Simulation summary

Li₂Ga₂SiS₆ (No. 9), on the lattice of Li2In2SiS6; MACE-MPA-0+D3(BJ) (machine-learned potential); polycrystalline shear modulus in the Voigt-Reuss-Hill approximation: 20.15 GPa; Hill Young's modulus E_H: 49.24 GPa; isotropic Poisson ratio (VRH): 0.222; polycrystalline longitudinal sound velocity: 4.616 km/s; aggregate shear-wave velocity V_S: 2.760 km/s; Θ_D (elastic): 327.9 K
IrPt₄Ni₃Si₄ (iridium platinum nickel silicide) (No. 6); SevenNet-0 (machine-learned potential); polycrystalline shear modulus in the Voigt-Reuss-Hill approximation: 14.14 GPa; Hill Young's modulus E_H: 41.48 GPa; isotropic Poisson ratio (VRH): 0.466; polycrystalline longitudinal sound velocity: 4.115 km/s; aggregate shear-wave velocity V_S: 1.036 km/s; Θ_D (elastic): 148.9 K
intermetallic FeIn₃ (No. 136); SevenNet-0 (machine-learned potential) (remark: doubtful: it relaxed to a cell whose proportions differ from the given one's by over 8%); polycrystalline shear modulus in the Voigt-Reuss-Hill approximation: 14.50 GPa; Hill Young's modulus E_H: 40.14 GPa; C11: 80.00 GPa; C12: 55.06 GPa; C13: 47.02 GPa; C33: 66.78 GPa
intermetallic CrRh₂ (No. 62); MACE-MPA-0 (machine-learned potential); polycrystalline shear modulus in the Voigt-Reuss-Hill approximation: 117.2 GPa; Hill Young's modulus E_H: 299.2 GPa; isotropic Poisson ratio (VRH): 0.277; polycrystalline longitudinal sound velocity: 5.969 km/s; aggregate shear-wave velocity V_S: 3.315 km/s; Θ_D (elastic): 463.0 K
intermetallic CoIr₂Pd₂ (No. 139); MACE-MPA-0 (machine-learned potential); polycrystalline shear modulus in the Voigt-Reuss-Hill approximation: 108.1 GPa; Hill Young's modulus E_H: 282.9 GPa; C11: 450.1 GPa; C12: 118.4 GPa; C13: 194.0 GPa; C33: 313.1 GPa
Mg₂TiS₄ (magnesium titanium sulfide) (No. 164); MACE-MPA-0 (machine-learned potential); polycrystalline shear modulus in the Voigt-Reuss-Hill approximation: 19.55 GPa; Hill Young's modulus E_H: 51.51 GPa; C11: 67.33 GPa; C12: 33.62 GPa; C13: 31.49 GPa; C33: 102.1 GPa
GdSbSO₂ (No. 8); SevenNet-l3i5 (machine-learned potential); polycrystalline shear modulus in the Voigt-Reuss-Hill approximation: 19.09 GPa; Hill Young's modulus E_H: 50.56 GPa; isotropic Poisson ratio (VRH): 0.324; polycrystalline longitudinal sound velocity: 3.629 km/s; aggregate shear-wave velocity V_S: 1.850 km/s; Θ_D (elastic): 225.8 K
intermetallic Ti₃Co₃Cu₄ (No. 156); EAM (force field) (remark: doubtful: it relaxed to a cell whose proportions differ from the given one's by over 8%); polycrystalline shear modulus in the Voigt-Reuss-Hill approximation: 34.04 GPa; Hill Young's modulus E_H: 91.92 GPa; C11: 143.0 GPa; C12: 97.05 GPa; C13: 61.24 GPa; C33: 195.9 GPa
Mg₄Hg₂SeTe₅ (No. 8); MACE-MPA-0 (machine-learned potential); polycrystalline shear modulus in the Voigt-Reuss-Hill approximation: 13.44 GPa; Hill Young's modulus E_H: 35.68 GPa; isotropic Poisson ratio (VRH): 0.328; polycrystalline longitudinal sound velocity: 3.264 km/s; aggregate shear-wave velocity V_S: 1.653 km/s; Θ_D (elastic): 169.9 K
ordered PbCdS₀.₅Se₁.₅ (No. 8); MACE-MPA-0 (machine-learned potential); polycrystalline shear modulus in the Voigt-Reuss-Hill approximation: 18.56 GPa; Hill Young's modulus E_H: 49.40 GPa; isotropic Poisson ratio (VRH): 0.331; polycrystalline longitudinal sound velocity: 3.180 km/s; aggregate shear-wave velocity V_S: 1.598 km/s; Θ_D (elastic): 180.2 K
intermetallic Pt₆Mn₅Al (No. 12); MACE-MPA-0 (machine-learned potential) (remark: not the ground state); polycrystalline shear modulus in the Voigt-Reuss-Hill approximation: 58.89 GPa; Hill Young's modulus E_H: 157.1 GPa; isotropic Poisson ratio (VRH): 0.333; polycrystalline longitudinal sound velocity: 4.183 km/s; aggregate shear-wave velocity V_S: 2.091 km/s; Θ_D (elastic): 282.4 K
ordered TiAl₁.₅In₀.₅N₃ (No. 1); PET-OMAD-S (machine-learned potential); polycrystalline shear modulus in the Voigt-Reuss-Hill approximation: 71.88 GPa; Hill Young's modulus E_H: 190.0 GPa; isotropic Poisson ratio (VRH): 0.322; polycrystalline longitudinal sound velocity: 7.874 km/s; aggregate shear-wave velocity V_S: 4.037 km/s; Θ_D (elastic): 591.6 K